Simulation summary

1. Nb10Ge7(11-20) surface in P-31m, trigonal: r²SCAN surface formation energy 1.9 J m-2
2. Ti4CO(310) surface in I41md, tetragonal: r²SCAN surface formation energy 2.4 J m-2
3. LiNi2Sn(110) surface in Fm-3m, cubic, non-spin-polarized: r²SCAN surface formation energy 1.1 J m-2
4. Ag3Al5 in Cm, (100) surface: r²SCAN+rVV10 surface formation energy 1.1 J m-2
5. AgAl2 in I4/mcm, (321) surface: r²SCAN surface formation energy 0.8 J m-2
6. CsLaZnTe3(041) surface in Cmcm, orthorhombic: r²SCAN surface formation energy 0.3 J m-2
7. Sb3AsTe6 in P21/m, (20-3) surface: r²SCAN+rVV10 surface formation energy 0.2 J m-2
8. Ir2NbAl(211) surface in Fm-3m, cubic: r²SCAN (remark: perhaps lowered by a distortion) surface formation energy 1.4 J m-2
9. SmNbN2 in Pnma, (014) surface: r²SCAN surface formation energy 1.8 J m-2
10. Ca3Ir4Ge4(110) surface in I-43m, cubic: r²SCAN surface formation energy 1.3 J m-2
11. Nb7Al9(101) surface in P4/mmm, tetragonal: r²SCAN surface formation energy 1.7 J m-2
12. RbPdCd3(101) surface in Imma, orthorhombic: r²SCAN+rVV10 (remark: perhaps lowered by a distortion) surface formation energy 0.6 J m-2
13. HfTe5 in Cmcm, (041) surface: r²SCAN+D4 surface formation energy 0.2 J m-2
14. Rb3W2N5(121) surface in I41, tetragonal: r²SCAN (remark: may be polar) surface formation energy 0.8 J m-2
15. Na2Pb2S3 in C2/m, (001) surface: r²SCAN+rVV10 surface formation energy 0.3 J m-2
16. Y2IrGa8(113) surface in P4/mmm, tetragonal: r²SCAN surface formation energy 1.1 J m-2
17. Mn4Fe3Al in P4mm, (110) surface: r²SCAN surface formation energy 1.8 J m-2
18. Ca2Mn2As2O(11-1) surface in C2/m, monoclinic: r²SCAN surface formation energy 1.0 J m-2
19. PrNiZn(11-20) surface in P-62m, hexagonal, non-spin-polarized: r²SCAN surface formation energy 1.2 J m-2
20. Mo2Ni3Si in P63/mmc, (11-20) surface: r²SCAN surface formation energy 2.8 J m-2
21. Fe2CoAl4 in I4/mmm, (111) surface: r²SCAN surface formation energy 2.0 J m-2
22. Sc3Bi2Te(10-1) surface in C2/m, monoclinic: r²SCAN+rVV10 surface formation energy 0.6 J m-2
23. Mn2CoAl(331) surface in F-43m, cubic: r²SCAN surface formation energy 2.4 J m-2
24. Hf4ZnN2(130) surface in Cmcm, orthorhombic: r²SCAN surface formation energy 1.9 J m-2